Simulation summary

We ran r2SCAN meta-GGA on FeMn2Ge5 (P-4n2, tetragonal) and found that its bulk elastic modulus is 85 GPa. We ran HSE06 hybrid DFT on Sc2C3N6 (R-3c, rhombohedral) and found that its computed smallest valence-to-conduction band separation at the same k-point is 4.69 eV.